Computed values

| Crystal | Symmetry | Theory | Remark | Result |
|---|---|---|---|---|
| CdAg4Gd | F-43m | r²SCAN | - | bulk modulus 90 GPa |
| In2CuY | I4/mmm | GGA-PBEsol | - | bulk modulus 75 GPa |
| Pb2B2O5 | P1 | HSE | - | lattice thermal conductivity along a at 300 K by the Boltzmann equation in HSE06 1.06 W/(m K); lattice thermal conductivity along b at 300 K by the Boltzmann equation in HSE06 1.02 W/(m K); lattice thermal conductivity along c at 300 K by the Boltzmann equation in HSE06 1.44 W/(m K); free path beyond which half of the heat is carried at 300 K by the Boltzmann equation in HSE06 28.6 nm; mean lattice thermal conductivity with one isotope of each element at 300 K by the Boltzmann equation in HSE06 1.19 W/(m K); share of the heat-carrying phonons' scattering that is by four-phonon collisions at 300 K by the Boltzmann equation in HSE06 14.8 % |
| Au4Pd2Sr(312) surface | I4/mmm | r²SCAN | - | work function 3.99 eV |
| Fe8Mn(0001) surface | R-3 | r²SCAN | - | surface energy 2.50 J/m2 |
| CuCeCsS3 | Cmcm | r²SCAN+rVV10 | - | bulk modulus 37 GPa |
| Ti10Ge3As3 | P-62m | r²SCAN | - | energy of formation -0.86 eV/atom |
| RbReO4 | I41/a | a photodiode's simulation (drift-diffusion, with HSE06's gap and AMSET on r²SCAN's bands) | - | photodiode bandwidth 0.26 GHz; bandwidth-efficiency product 0.26 GHz; saturation current density 17.4 A/cm²; quantum efficiency at 193 nm 100 % |
| ordered Mg0.25Cd0.75S | I-42m | G0W0 with spin-orbit coupling | - | calculated band gap 3.06 eV |
| Ni4SrO8 | R-3m | r²SCAN+U, from the elastic constants | - | longitudinal sound speed of a polycrystal 6.19 km/s; shear sound speed of a polycrystal 3.42 km/s; Debye temperature from the elastic constants 461 K |
| ZnIr2Ho2 | Immm | r²SCAN | 4f moments left out | net moment 0.00 μB/atom |
| Sc3CBi | Pm-3m | r²SCAN, quasi-harmonic to first order | - | mean linear thermal expansion at 300 K by r2SCAN 10.41 10⁻⁶/K; mean linear thermal expansion from 300 to 1000 K by r2SCAN 11.5 10⁻⁶/K; mean Grüneisen parameter at 300 K by r2SCAN 1.55; thermal pressure coefficient at 300 K by r2SCAN 3.03 MPa/K |
| La2SnTe | C2/c | r²SCAN+rVV10 | - | net moment 0.00 μB/atom |
| LaRu2C2 | Fddd | r²SCAN | - | bulk modulus 215 GPa |
| pyrochlore lanthanum hafnium oxide | Fd-3m | HSE | - | volume 14.2 Å³/atom |
| sodium yttrium oxide | C2/c | r²SCAN | - | density 4.40 g/cm³; energy above competing phases -126 meV/atom; cohesive energy 5.77 eV/atom |